Calculated properties

gaseous Y(NH2)(NEtMe)2⁻, doublet, anion of: amidobis(ethylmethylamido)yttrium by ωB97X-D3(BJ) -> lowest Hirshfeld spin population on one ethylmethylamido ligand 0.05, highest Hirshfeld spin population on one ethylmethylamido ligand 0.08